Calculated properties

formula  method  remark  result
tetragonal MnF2 (110)/hexagonal InGaO3 (10-12) interface  r²SCAN+rVV10  -  work of separation 1.47 J/m2; shortest interatomic distance across the interface 2.11 Å; interface dipole potential -0.34 eV
P63/mmc Tm(10-10) on Cmcm Ta3N5(110)  r²SCAN+rVV10  this method failed a lab check: work of separation  work of separation 3.86 J/m2
Pm-3m LuMg(110) on Pnma MoO3(100)  r²SCAN+rVV10  this method failed a lab check: work of separation  work of separation 4.74 J/m2
tetragonal ZrSiS (001)/cubic PbS (110) interface  r²SCAN+rVV10  this method failed a lab check: work of separation  work of separation 0.35 J/m2
Au (001) on W-terminated W2B (001)  r²SCAN+rVV10  -  work of separation 3.95 J/m2; work of adhesion (capped at twice the metal surface energy) 2.79 J/m2; contact angle θ 0 deg; interface distance d_int 2.10 Å
tetragonal MoO2 (100)/cubic Li2Te (110) interface  r²SCAN+rVV10  this method failed a lab check: work of separation  work of separation 0.73 J/m2
tetragonal Sr3SiO5 (110)/trirutile MgSb2O6 (101) interface  r²SCAN+rVV10  -  work of separation 1.38 J/m2; shortest interatomic distance across the interface 1.90 Å; interface dipole potential -2.35 eV
trigonal PtSe2 (0001)/orthorhombic Bi2O2S (110) interface  r²SCAN+rVV10  this method failed a lab check: work of separation  work of separation 0.34 J/m2
Sc (0001) on BaO (001)  r²SCAN+rVV10  this method failed its lab check  work of separation 1.61 J/m2; work of adhesion (capped at twice the metal surface energy) 1.61 J/m2; contact angle θ 86 deg
hexagonal Ta2AlC (0001)/hexagonal Ti (0001) interface  r²SCAN+rVV10  -  work of separation 5.10 J/m2; shortest interatomic distance across the interface 2.69 Å; interfacial contact potential 0.48 eV
cubic ScSe (100)/β-Mo2N (001) interface  r²SCAN+rVV10  -  work of separation 1.58 J/m2; shortest interatomic distance across the interface 2.30 Å; interfacial contact potential -0.57 eV
P-3m1 SrMg2N2(10-11) on P4/nmm Ba2OTe(001)  r²SCAN+rVV10  -  work of separation 0.39 J/m2; shortest interatomic distance across the interface 3.11 Å; interface dipole potential 0.19 eV